Computed values

crystal; space group; system; theory; remark; result
KP; P212121; (100) surface, 15.0 Å film; HISS; doubtful: it includes the strain energy of another functional's geometry; surface energy γ 0.52 J/m^2
Ba2AgIn3Sn4; C222; Ga substituting for Sn (site 1 of 3), 1 in 12; DFT-PBEsol; -; "lattice parameter along the a axis 7.135 angstrom; unit-cell parameter b 7.119 angstrom; lattice parameter c 11.37 angstrom; average bond length at the dopant site (4 nearest neighbors) 2.785 angstrom; change in cell volume per atom -1.504 %"
monoclinic Zn₇Ir₃; #12; (100) face, d_slab = 13.3 Å; DFT (LDA); -; density of states within about 0.2 eV of the Fermi energy 0.328 states/eV per atom
tetragonal Pd₂RuTa; #123; Nb incorporated on the Ta sublattice, 1 out of 8; r2SCAN+SOC; -; density of states within about 0.4 eV of the Fermi energy 0.640 states/eV per atom
trigonal AgTi₃S₆; #163; Br incorporated on the S sublattice, 1 out of 24; TM; doubtful: it includes the strain energy of another functional's geometry; substitution energy 0.06 eV
monoclinic MnPS₃; #12; Sn incorporated on the Mn sublattice, 1 out of 6; MACE-MPA-0 (machine-learned potential); doubtful: it includes the strain energy of another functional's geometry; substitution energy 0.82 eV
orthorhombic CdGeAsP; #24; -; DFT-r2SCAN; -; formation energy per atom -0.15 eV per atom
hexagonal CuAuBa₂As₂; #187; (112̄0) face, d_slab = 6.6 Å; DFT-HSE06; -; valence band maximum below the vacuum level 3.72 eV
tetragonal SnAg₂Au₉; #123; neutral C at an interstitial site, 24-atom cell, chemical potentials of the pure elements; DFT-HSE06; doubtful: it includes the strain energy of another functional's geometry; defect formation energy 4.34 eV
orthorhombic Zn₂CuRh₃; #65; (010) face, d_slab = 12.6 Å; DFT-HSE06; -; density of states within about 0.2 eV of the Fermi energy 0.544 states/eV per atom
orthorhombic AgRu₅Y₆; #71; (001) face, d_slab = 14.3 Å; DFT-PBEsol; -; density of states within about 0.2 eV of the Fermi energy 0.816 states/eV per atom
NbSe₅; -; Te incorporated on the Se sublattice (next to 1 Nb and 2 Se) in a sheet, 1 out of 30; DFT-PBEsol; doubtful; vacuum work function 4.33 eV